[DFT-HSE06] hexagonal Sc4InN3 (P63/mmc): calculated band gap = 0.0 eV
[DFT-HSE06] tetragonal Ba3Hf2O7 (I4/mmm): calculated band gap = 5.2 eV
[r2SCANh] CuZn3Ni36O40 (P-1): calculated band gap = 2.1 eV
[DFT-HSE06] tetragonal Nb3Sb2Te5 (P42/mnm): calculated band gap = 1.3 eV
[DFT-HSE06] cubic Ba2InOsO6 (Fm-3m): calculated band gap = 2.4 eV
[DFT-r2SCAN] triclinic Bi12In3WO28 (P1): calculated band gap = 0.4 eV
[DFT-HSE06] monoclinic Al2SnI8 (C2/m): calculated band gap = 3.3 eV
[DFT-HSE06] orthorhombic K2ZnSiO4 (Pca21): calculated band gap = 5.4 eV
[DFT-HSE06] tetragonal SrSmAlO4 (I4mm) (remark: 4f levels left out): calculated band gap = 4.9 eV
[DFT-r2SCAN] ellisite (Tl3AsS3) (R3m): calculated band gap = 1.3 eV
[DFT-r2SCAN] monoclinic Ba2NbF8 (Cm): calculated band gap = 0.8 eV
[r2SCANh] monoclinic Cu16Zn8ZrSi7S32 (Cm): calculated band gap = 2.4 eV
[DFT-HSE06] monoclinic Rb2Gd2Sb2Se9 (C2/m): calculated band gap = 1.6 eV
[an optimally tuned hybrid with spin-orbit coupling] cubic ordered Mg0.75Cd0.25Se (P-43m): calculated band gap = 3.8 eV
[DFT-HSE06] triclinic ordered Ag2Te0.5S2.5 (P1): calculated band gap = 0.5 eV
[an optimally tuned hybrid with spin-orbit coupling] monoclinic InIBr (C2): calculated band gap = 3.6 eV